Computed values

According to HSE, Ni substituting for Pt in BaPtP2 (P2/m) (1 in 8) has a DOS within ~0.4 eV of E_F of 0.075 states/eV per atom.
At the HSE level, SbTe5 (P2/m) shows a DOS within ~0.4 eV of E_F of 0.367 states/eV per atom.
At the OFR2 level, a substitutional tin impurity at the titanium site (site 2 of 4) in ordered Zr0.5Ti0.5N (P4mm) (dopant: Sn, 25%) shows a DOS within ~0.4 eV of E_F of 0.389 states/eV per atom.
At the HSE06+D3(BJ) level, Hf2ZrSnSe8 (P2/m) shows a DOS within ~0.4 eV of E_F of 0.112 states/eV per atom.